Simulation summary

PBEsol run on HfTaAl (P63/mmc) finished: elastic stiffness c33 = 343.5 GPa, elastic stiffness c44 = 63.37 GPa, Poisson's ratio (Voigt–Reuss–Hill average) = 0.280, polycrystalline longitudinal sound velocity = 4.624 km/s, transverse sound velocity vt of the polycrystalline aggregate = 2.556 km/s, θD^el = 324.4 K
r2SCAN run on MoSrTeO6 (No. 149), on the lattice of SrMnTeO6 finished: elastic stiffness c33 = 145.8 GPa, elastic stiffness c44 = 50.17 GPa, Poisson's ratio (Voigt–Reuss–Hill average) = 0.393, polycrystalline longitudinal sound velocity = 5.739 km/s, transverse sound velocity vt of the polycrystalline aggregate = 2.411 km/s, θD^el = 341.4 K
rVV10 run on C6H18B3Cl6N3Pb3 (No. 161) finished: elastic stiffness c33 = 18.42 GPa, elastic stiffness c44 = 4.57 GPa, Poisson's ratio (Voigt–Reuss–Hill average) = 0.304
PBEsol run on RuNbN (No. 129) finished: elastic stiffness c33 = 451.5 GPa, elastic stiffness c44 = 141.0 GPa, Poisson's ratio (Voigt–Reuss–Hill average) = 0.285, polycrystalline longitudinal sound velocity = 7.249 km/s, transverse sound velocity vt of the polycrystalline aggregate = 3.976 km/s, θD^el = 580.3 K
PBEsol run on Al6Ag2CoRu (No. 156) finished: elastic stiffness c33 = 250.5 GPa, elastic stiffness c44 = 65.35 GPa, Poisson's ratio (Voigt–Reuss–Hill average) = 0.274, polycrystalline longitudinal sound velocity = 6.198 km/s, transverse sound velocity vt of the polycrystalline aggregate = 3.460 km/s, θD^el = 458.1 K
PBEsol run on ZrTaCa2O6 (No. 146) finished: elastic stiffness c33 = 167.6 GPa, elastic stiffness c44 = 82.79 GPa, Poisson's ratio (Voigt–Reuss–Hill average) = 0.321, polycrystalline longitudinal sound velocity = 6.543 km/s, transverse sound velocity vt of the polycrystalline aggregate = 3.357 km/s, θD^el = 479.7 K
PBEsol run on Zn2TlRbAs2 (No. 164) finished: elastic stiffness c33 = 42.47 GPa, elastic stiffness c44 = 16.90 GPa, Poisson's ratio (Voigt–Reuss–Hill average) = 0.249, polycrystalline longitudinal sound velocity = 3.352 km/s, transverse sound velocity vt of the polycrystalline aggregate = 1.939 km/s, θD^el = 216.2 K
rVV10 run on WZr3Se8 (No. 166) finished: elastic stiffness c33 = 47.19 GPa, elastic stiffness c44 = 4.38 GPa, Poisson's ratio (Voigt–Reuss–Hill average) = 0.306
r2SCAN run on AlHgCsCl6 (No. 149) finished: elastic stiffness c33 = 20.76 GPa, elastic stiffness c44 = 6.58 GPa, Poisson's ratio (Voigt–Reuss–Hill average) = 0.359, polycrystalline longitudinal sound velocity = 2.832 km/s, transverse sound velocity vt of the polycrystalline aggregate = 1.326 km/s, θD^el = 139.6 K
PBEsol run on AuCr4GeC2 (No. 187) finished: elastic stiffness c33 = 353.8 GPa, elastic stiffness c44 = 73.51 GPa, Poisson's ratio (Voigt–Reuss–Hill average) = 0.325, polycrystalline longitudinal sound velocity = 6.031 km/s, transverse sound velocity vt of the polycrystalline aggregate = 3.074 km/s, θD^el = 459.1 K
rev-vdW-DF2 run on Ac2SiI2 (No. 164) finished: elastic stiffness c33 = 26.28 GPa, elastic stiffness c44 = 7.57 GPa, Poisson's ratio (Voigt–Reuss–Hill average) = 0.274
PBEsol run on Al2AgS4 (No. 111) finished: elastic stiffness c33 = 62.17 GPa, elastic stiffness c44 = 17.91 GPa, Poisson's ratio (Voigt–Reuss–Hill average) = 0.343
HSE06 run on GaAgSe2 (No. 84), on the lattice of AgAlSe2 finished: elastic stiffness c33 = 38.74 GPa, elastic stiffness c44 = 1.47 GPa, Poisson's ratio (Voigt–Reuss–Hill average) = 0.270
r2SCAN run on Cu2Y2O5 (No. 84) finished: elastic stiffness c33 = 384.6 GPa, elastic stiffness c44 = 30.03 GPa, Poisson's ratio (Voigt–Reuss–Hill average) = 0.352, polycrystalline longitudinal sound velocity = 6.201 km/s, transverse sound velocity vt of the polycrystalline aggregate = 2.967 km/s, θD^el = 436.3 K
HSE06 run on BiSF (No. 129), on the lattice of YSF finished: elastic stiffness c33 = 239.8 GPa, elastic stiffness c44 = 42.08 GPa, Poisson's ratio (Voigt–Reuss–Hill average) = 0.335, polycrystalline longitudinal sound velocity = 5.114 km/s, transverse sound velocity vt of the polycrystalline aggregate = 2.547 km/s, θD^el = 336.6 K
HSE06 run on PdRu8 (I4/mmm) finished: elastic stiffness c33 = 514.0 GPa, elastic stiffness c44 = 260.9 GPa, Poisson's ratio (Voigt–Reuss–Hill average) = 0.245, polycrystalline longitudinal sound velocity = 6.838 km/s, transverse sound velocity vt of the polycrystalline aggregate = 3.974 km/s, θD^el = 552.5 K
PBEsol run on Pt6CrTa (No. 187) finished: elastic stiffness c33 = 427.7 GPa, elastic stiffness c44 = 73.86 GPa, maximum site-projected spin moment = 2.813 Bohr magnetons, Poisson's ratio (Voigt–Reuss–Hill average) = 0.343, polycrystalline longitudinal sound velocity = 4.551 km/s, transverse sound velocity vt of the polycrystalline aggregate = 2.228 km/s
HSE06 run on AlHfN (No. 129) finished: elastic stiffness c33 = 144.8 GPa, elastic stiffness c44 = 80.53 GPa, Poisson's ratio (Voigt–Reuss–Hill average) = 0.208, polycrystalline longitudinal sound velocity = 5.461 km/s, transverse sound velocity vt of the polycrystalline aggregate = 3.316 km/s, θD^el = 458.7 K
r2SCAN run on Nb8Fe (I4/mmm) finished: elastic stiffness c33 = 283.3 GPa, elastic stiffness c44 = 33.46 GPa, Poisson's ratio (Voigt–Reuss–Hill average) = 0.382, polycrystalline longitudinal sound velocity = 5.366 km/s, transverse sound velocity vt of the polycrystalline aggregate = 2.349 km/s, θD^el = 306.6 K
PBEsol run on CsInZnF6 (P312) finished: elastic stiffness c33 = 33.55 GPa, elastic stiffness c44 = 11.77 GPa, Poisson's ratio (Voigt–Reuss–Hill average) = 0.327, polycrystalline longitudinal sound velocity = 3.428 km/s, transverse sound velocity vt of the polycrystalline aggregate = 1.736 km/s, θD^el = 217.3 K
HSE06 run on Al3NiNb2 (No. 166) finished: elastic stiffness c33 = 341.2 GPa, elastic stiffness c44 = 117.0 GPa, Poisson's ratio (Voigt–Reuss–Hill average) = 0.218, polycrystalline longitudinal sound velocity = 7.337 km/s, transverse sound velocity vt of the polycrystalline aggregate = 4.408 km/s, θD^el = 592.1 K
r2SCAN run on TiZr3C2Ge2 (No. 156) finished: elastic stiffness c33 = 268.8 GPa, elastic stiffness c44 = 103.8 GPa, Poisson's ratio (Voigt–Reuss–Hill average) = 0.249, polycrystalline longitudinal sound velocity = 6.537 km/s, transverse sound velocity vt of the polycrystalline aggregate = 3.778 km/s, θD^el = 498.0 K
r2SCAN run on BaRu2SiP (I4mm) finished: elastic stiffness c33 = 77.93 GPa, elastic stiffness c44 = 47.79 GPa, Poisson's ratio (Voigt–Reuss–Hill average) = 0.229, polycrystalline longitudinal sound velocity = 4.837 km/s, transverse sound velocity vt of the polycrystalline aggregate = 2.869 km/s, θD^el = 347.5 K
HSE06 run on CuPtBa2Sb2 (No. 187) finished: elastic stiffness c33 = 75.91 GPa, elastic stiffness c44 = 25.79 GPa, Poisson's ratio (Voigt–Reuss–Hill average) = 0.285, polycrystalline longitudinal sound velocity = 3.534 km/s, transverse sound velocity vt of the polycrystalline aggregate = 1.939 km/s, θD^el = 207.9 K
PBEsol run on NbAlCo (P63/mmc), on the lattice of NbRuCo finished: elastic stiffness c33 = 341.4 GPa, elastic stiffness c44 = 80.41 GPa, maximum site-projected spin moment = 0.000 Bohr magnetons, Poisson's ratio (Voigt–Reuss–Hill average) = 0.351, polycrystalline longitudinal sound velocity = 6.596 km/s, transverse sound velocity vt of the polycrystalline aggregate = 3.156 km/s
r2SCAN run on V2TaN3 (No. 155) finished: elastic stiffness c33 = 912.1 GPa, elastic stiffness c44 = 253.7 GPa, Poisson's ratio (Voigt–Reuss–Hill average) = 0.208, polycrystalline longitudinal sound velocity = 8.459 km/s, transverse sound velocity vt of the polycrystalline aggregate = 5.136 km/s, θD^el = 802.4 K
PBEsol run on NbZr4N4 (No. 87) finished: elastic stiffness c33 = 485.0 GPa, elastic stiffness c44 = 114.2 GPa, Poisson's ratio (Voigt–Reuss–Hill average) = 0.256, polycrystalline longitudinal sound velocity = 7.572 km/s, transverse sound velocity vt of the polycrystalline aggregate = 4.338 km/s, θD^el = 614.6 K
PBEsol run on ordered In0.25Al0.75N (No. 160) finished: elastic stiffness c33 = 397.2 GPa, elastic stiffness c44 = 74.44 GPa, Poisson's ratio (Voigt–Reuss–Hill average) = 0.281, hardness (Vickers, empirical estimate) = 13.87 GPa, polycrystalline longitudinal sound velocity = 8.209 km/s, transverse sound velocity vt of the polycrystalline aggregate = 4.527 km/s
r2SCAN run on BaMgAg2As2O8 (P-3) finished: elastic stiffness c33 = 121.5 GPa, elastic stiffness c44 = 34.08 GPa, Poisson's ratio (Voigt–Reuss–Hill average) = 0.314, polycrystalline longitudinal sound velocity = 4.990 km/s, transverse sound velocity vt of the polycrystalline aggregate = 2.601 km/s, θD^el = 363.4 K
GFN1-xTB (tight binding) run on MoW3S6Se2 (No. 156) finished: elastic stiffness c33 = 84.49 GPa, elastic stiffness c44 = 11.56 GPa, Poisson's ratio (Voigt–Reuss–Hill average) = 0.257
PBEsol run on Al2NiIr2MnHf2 (No. 115), on the lattice of Ti2MnIr2NiAl2 finished: elastic stiffness c33 = 399.2 GPa, elastic stiffness c44 = 134.3 GPa, Poisson's ratio (Voigt–Reuss–Hill average) = 0.343, polycrystalline longitudinal sound velocity = 5.636 km/s, transverse sound velocity vt of the polycrystalline aggregate = 2.758 km/s, θD^el = 390.2 K
PBEsol run on HfZn2SiO6 (No. 146) (remark: doubtful: two programs disagree under PBEsol) finished: elastic stiffness c33 = 282.5 GPa, Poisson's ratio (Voigt–Reuss–Hill average) = 0.293, polycrystalline longitudinal sound velocity = 7.069 km/s